* NaSr3TaO6 (R-3c, rhombohedral), n-type conduction: r2SCAN+SOC thermoelectric power (TEP) at 300 K with doping of 1e+18 per cubic centimetre -633 uV/K, thermoelectric power (TEP) at 300 K with doping of 1e+19 per cubic centimetre -435 uV/K, thermoelectric power (TEP) at 300 K with doping of 1e+20 per cubic centimetre -243 uV/K, thermoelectric power (TEP) at 300 K with doping of 1e+21 per cubic centimetre -85 uV/K
* WMoSe4 (P-6m2), holes: HSE06+SOC thermoelectric power (TEP) at 300 K with doping of 1e+18 per cubic centimetre 490 uV/K, thermoelectric power (TEP) at 300 K with doping of 1e+19 per cubic centimetre 295 uV/K, thermoelectric power (TEP) at 300 K with doping of 1e+20 per cubic centimetre 122 uV/K, thermoelectric power (TEP) at 300 K with doping of 1e+21 per cubic centimetre 27 uV/K
* AuO (C2/c, monoclinic), n-type conduction: HSE06+SOC thermoelectric power (TEP) at 300 K with doping of 1e+18 per cubic centimetre 57 uV/K, thermoelectric power (TEP) at 300 K with doping of 1e+19 per cubic centimetre -25 uV/K, thermoelectric power (TEP) at 300 K with doping of 1e+20 per cubic centimetre -184 uV/K, thermoelectric power (TEP) at 300 K with doping of 1e+21 per cubic centimetre -44 uV/K
* PbB4O7 (Pmn2_1, orthorhombic), p-type transport: HSE06+SOC thermoelectric power (TEP) at 300 K with doping of 1e+18 per cubic centimetre 568 uV/K, thermoelectric power (TEP) at 300 K with doping of 1e+19 per cubic centimetre 371 uV/K, thermoelectric power (TEP) at 300 K with doping of 1e+20 per cubic centimetre 187 uV/K, thermoelectric power (TEP) at 300 K with doping of 1e+21 per cubic centimetre 60 uV/K
* K2ZnSb(SH)S3 (P-1), electrons: HSE06+SOC thermoelectric power (TEP) at 300 K with doping of 1e+18 per cubic centimetre -534 uV/K, thermoelectric power (TEP) at 300 K with doping of 1e+19 per cubic centimetre -341 uV/K, thermoelectric power (TEP) at 300 K with doping of 1e+20 per cubic centimetre -182 uV/K, thermoelectric power (TEP) at 300 K with doping of 1e+21 per cubic centimetre -65 uV/K
* Bi6TeO12 (R-3, rhombohedral), p-type transport: r2SCAN+SOC thermoelectric power (TEP) at 300 K with doping of 1e+18 per cubic centimetre 663 uV/K, thermoelectric power (TEP) at 300 K with doping of 1e+19 per cubic centimetre 465 uV/K, thermoelectric power (TEP) at 300 K with doping of 1e+20 per cubic centimetre 270 uV/K, thermoelectric power (TEP) at 300 K with doping of 1e+21 per cubic centimetre 103 uV/K
* HfTi2Ni4Sb4 (I-42m, tetragonal), n-type conduction: r2SCAN+SOC (remark: The undoped crystal's own electrons and holes change the coefficient by 10 μV/K or more up to 10¹⁸ per cm³ at 600 K and up to 10¹⁹ at 900 K, and the second set's often at heavier doping and lower temperature too. Those values hang on the gap, and on giving electrons and holes the same relaxation time. HSE06 gives these bands a gap of 0.88 eV) thermoelectric power (TEP) at 300 K with doping of 1e+18 per cubic centimetre -598 uV/K, thermoelectric power (TEP) at 300 K with doping of 1e+19 per cubic centimetre -401 uV/K, thermoelectric power (TEP) at 300 K with doping of 1e+20 per cubic centimetre -212 uV/K, thermoelectric power (TEP) at 300 K with doping of 1e+21 per cubic centimetre -67 uV/K
* Zr2N2Se (P63/mmc), electrons: r2SCAN+SOC (remark: The undoped crystal's own electrons and holes change the coefficient by 10 μV/K or more up to 10¹⁹ per cm³ at 900 K, and the second set's often at heavier doping and lower temperature too. Those values hang on the gap, and on giving electrons and holes the same relaxation time. r2SCAN usually makes a gap too narrow. HSE06 gives these bands a gap of 1.13 eV) thermoelectric power (TEP) at 300 K with doping of 1e+18 per cubic centimetre -450 uV/K, thermoelectric power (TEP) at 300 K with doping of 1e+19 per cubic centimetre -257 uV/K, thermoelectric power (TEP) at 300 K with doping of 1e+20 per cubic centimetre -94 uV/K, thermoelectric power (TEP) at 300 K with doping of 1e+21 per cubic centimetre -25 uV/K